AlSc₃(111) surface (space group Pm3̄m), 10.1 Å thick by DFT (LDA) -> mean density of states in a window of roughly ±0.2 eV centred on E_F 1.586 states/eV per atom
3C-Ag(001) surface, 8.3 Å thick by SCC-DFTB (tight binding) -> mean density of states in a window of roughly ±0.2 eV centred on E_F 0.280 states/eV per atom